Computed values

an adlayer of CH3 on Si-terminated tetragonal MoSi2(112), 1.24 nm² cell; r²SCAN+rVV10//rev-vdW-DF2 (remark: not checked against measurements; the surface itself rearranges; may be far too high, as forms that rebuild the surface were set aside); mean adsorption energy per adsorbate at 11.3 per nm² (negative values mean binding) -1.72 eV; mean adsorption energy per adsorbate at 12.1 per nm² (negative values mean binding) -1.54 eV
a free-standing (001) film of 6 cation layers cut from monoclinic (P21/c) Hf0.5Zr0.5O2, Hf and Zr in alternate planes, with 2 HF taken up on each face per 27 Å² cell; LDA on r²SCAN+rVV10 geometries (remark: not checked against measurements); E_surf (mean of both faces, relative to the crystal and free HF at 0 K) -0.87 J/m²; total energy referenced to the bulk monoclinic (P21/c) crystal and isolated HF molecules at T = 0 K -241.6 meV per cation; E_rel of the parent crystal (reference: bulk monoclinic P21/c) 0.3 meV per cation; ΔE per adsorbed HF with respect to the clean film (negative when adsorption is favored) -2.308 eV